First-principles data

According to r2SCAN on HSE06 geometries, Pd incorporated on the Ga sublattice in zinc-blende GaP (space group No. 216) (charge 0, spin 3/2, about Td symmetry, nucleus: P with 1 Pd at 2.36 Å and 3 Ga at 2.36 Å, 2.36 Å from the atom with the most spin, mean of 4 alike) (remark: the ground state is unsure; the isotropic part lacks core polarization) has an isotropic ³¹P hyperfine coupling constant of 94.6 MHz and a dipolar ³¹P hyperfine coupling T (A∥ = A_iso + 2T) of 28.3 MHz.
According to PBEsol on HSE06 geometries, a complex of B incorporated on the C sublattice and P incorporated on the C sublattice in 4H-CSi (space group No. 186) (4H polytype, charge +1, spin 1/2, on the quasi-cubic site of C and the quasi-cubic site of C, about C1 symmetry, nucleus: P with 4 Si at 2.15 to 2.17 Å, part of the defect, 3.02 Å from the atom with the most spin) (remark: the isotropic part lacks core polarization; in a test radical the isotropic part was over 25% off the all-electron value) has an isotropic ³¹P hyperfine coupling constant of 56.1 MHz and a dipolar ³¹P hyperfine coupling T (A∥ = A_iso + 2T) of 34.4 MHz.
According to PBEsol on HSE06 geometries, a complex of Cd incorporated on the In sublattice and Cd incorporated on the In sublattice in zinc-blende InP (charge -1, spin 1/2, about C2v symmetry, nucleus: P with 4 In at 2.56 to 2.57 Å, 8.34 Å from the atom with the most spin, mean of 2 alike) (remark: probably depends on the cell's size; the isotropic part lacks core polarization; in a test radical the isotropic part was over 25% off the all-electron value) has an isotropic ³¹P hyperfine coupling constant of 8.02 MHz and a dipolar ³¹P hyperfine coupling T (A∥ = A_iso + 2T) of 9.74 MHz.